{"compound": "F12Ta2V", "space_group": "P-1", "method": "r2SCAN+U+rVV10", "electron mass within layers [m_e]": 26, "electron density of states mass [m_e]": 14, "effective density of conduction states at 300 K [per cm³]": 1.3e+21, "distance to the next conduction band of its spin [eV]": 0.03, "distance to the conduction bottom of the other spin [eV]": 0.02, "hole mass [m_e]": 34}